DFT results

Within r2SCAN with spin–orbit coupling, electron carriers in SrCl2·6H2O in P321 is found to have a Seebeck coefficient at 300 K (doping 1e+18 per cm³) of -396 μV/K, a Seebeck coefficient at 300 K (doping 1e+19 per cm³) of -206 μV/K and a Seebeck coefficient at 300 K (doping 1e+20 per cm³) of -64 μV/K. P-type carriers in YBiTeO6 in P-31c was studied in HSE06 with spin–orbit coupling, where its Seebeck coefficient at 300 K (doping 1e+18 per cm³) equals 418 μV/K, its Seebeck coefficient at 300 K (doping 1e+19 per cm³) equals 226 μV/K, its Seebeck coefficient at 300 K (doping 1e+20 per cm³) equals 77 μV/K and its Seebeck coefficient at 300 K (doping 1e+21 per cm³) equals 44 μV/K. Electron carriers in PNF2 in Cmc21 was studied in HSE06 with spin–orbit coupling, where its Seebeck coefficient at 300 K (doping 1e+18 per cm³) equals -421 μV/K, its Seebeck coefficient at 300 K (doping 1e+19 per cm³) equals -230 μV/K, its Seebeck coefficient at 300 K (doping 1e+20 per cm³) equals -87 μV/K and its Seebeck coefficient at 300 K (doping 1e+21 per cm³) equals -85 μV/K. Within r2SCAN with spin–orbit coupling, p-type carriers in Mg2Rh5AlB2 in P4/mbm (remark: The undoped crystal's own electrons and holes change the coefficient by 10 μV/K or more up to 10²¹ per cm³ at 300 K, up to 10²¹ at 600 K and up to 10²¹ at 900 K, and the second set's often at heavier doping and lower temperature too. Those values hang on the overlap, and on giving electrons and holes the same relaxation time. r2SCAN can close a real gap) is found to have a Seebeck coefficient at 300 K (doping 1e+18 per cm³) of 9 μV/K, a Seebeck coefficient at 300 K (doping 1e+19 per cm³) of 9 μV/K, a Seebeck coefficient at 300 K (doping 1e+20 per cm³) of 9 μV/K and a Seebeck coefficient at 300 K (doping 1e+21 per cm³) of 8 μV/K.